First-principles data

Q: What does DFT (PBEsol) give for AgAlS2 (P-4m2)?
A: The static relative permittivity is 8.3.

Task: estimate the r2SCAN meta-GGA result for GaO (gallium monoxide) (Imm2) (-0.5% uniaxial strain along [010]).
Answer: static relative permittivity 7.6

Q: What does DFT (PBEsol) give for Cs4HgP2 (R-3m) (remark: doubtful)?
A: The static relative permittivity is 9.3.

Task: estimate the r2SCAN meta-GGA result for TlBiF6 (R-3) (+2.4% biaxial strain in the (10-10) plane).
Answer: static relative permittivity 10.9

Task: estimate the DFT (PBEsol) result for 8H-zinc sulphide (+0.8% biaxial strain in the (11-20) plane).
Answer: static relative permittivity 9.1
As measured, unstrained ZnS (ZnS type) has a static permittivity of 8.3.

Task: estimate the DFT (PBEsol) result for Sr4SSe3 (R-3m).
Answer: static relative permittivity 11.5

Task: estimate the DFT (PBEsol) result for AuCaO2 (C2/m).
Answer: static relative permittivity 18.0

Task: estimate the r2SCAN+D3(BJ) result for Sr4TeSe3 (P4/mmm).
Answer: static relative permittivity 10.8